Simulation summary

compound	system	functional	remark	system potential energy measured from that of the unperturbed target and the free projectile [eV]
bare (111) face of Pt	one impact of a neutral 14.3 eV Xe atom, snapshot at maximum force on the projectile, 45° off normal, 0 K slab, initial line of flight 0.44 and 1.89 Å from two outermost-layer Pt atoms	r2SCAN+rVV10 on r2SCAN geometries	not checked against measurements; one trajectory, not a mean	6.64